First-principles data

formula & symmetry & system & method & result \\
\hline
Cd$_{6}$S$_{3}$SeTe$_{2}$ & P3m1, trigonal & +2% biaxial strain parallel to (11$\bar{2}$0) & PET-OMat-S (machine-learned potential) & strain energy E$_{s}$ 4.933 meV atom⁻¹; average in-plane stress (tensile positive) 1.336 GPa \\
4H-SiC & P6$_{3}$mc, hexagonal & under uniaxial strain of +2.4% in the [1$\bar{1}$00] direction & PBEsol & strain energy E$_{s}$ 8.473 meV atom⁻¹; uniaxial stress σ (positive in tension) 10.88 GPa \\